Computed values

## thermal ALD of molybdenum on the Mo(110) surface by alternating exposures to first Mo((CH3)3CN)2Cl2 and then HCOOH, doses: 10 Pa for 2 s then 100 Pa for 10 s, with 5 s purges
a mean-field microkinetic model on r²SCAN+rVV10//rev-vdW-DF2 (worse than guessing on published processes) results
remark: this model missed its lab check; the model has no sink for the precursor's carbon, so any that stays limits growth; saturation is unsure, as dense layers rebuild the surface; no growth of Mo, with solid C favoured; that may be false, as this functional puts deposition too far uphill
net Mo growth per cycle (100 °C): 0.00 atoms/nm²
net Mo growth per cycle (200 °C): 0.00 atoms/nm²
net Mo growth per cycle (300 °C): 0.00 atoms/nm²
net Mo growth per cycle (400 °C): 0.00 atoms/nm²

## MoF6/SiH2I2 thermal ALD of MoSi2 (MoF6 dosed first) on Si-terminated t-MoSi2(112) (t = tetragonal), doses: 10 Pa for 2 s then 100 Pa for 10 s, with 5 s purges
a mean-field microkinetic model on RPBE//rev-vdW-DF2 (worse than guessing on published processes) results
remark: this model missed its lab check; saturation is unsure, as dense layers rebuild the surface; no growth of MoSi2, with solid MoF3 favoured; that may be false, as this functional puts deposition too far uphill; not yet steady
net Mo growth per cycle (400 °C): -0.0056 atoms/nm²
net Si growth per cycle (400 °C): -0.012 atoms/nm²

## thermal ALD of Mo3Si on Si-terminated Mo3Si(110) from Mo((CH3)3CN)2(N(CH3)2)2, then SiH3N(CH3)2, doses: 10 Pa for 2 s then 100 Pa for 10 s, with 5 s purges
a mean-field microkinetic model on rev-vdW-DF2 (worse than guessing on published processes) results
remark: this model missed its lab check; growth from the precursor alone may be false; the model has no sink for the precursor's carbon, so any that stays limits growth; saturation is unsure, as dense layers rebuild the surface; self-limited growth, off the film's composition, with solid Si3N4 favoured
net Mo growth per cycle (200 °C): 0.17 atoms/nm²
net Si growth per cycle (200 °C): 0.34 atoms/nm²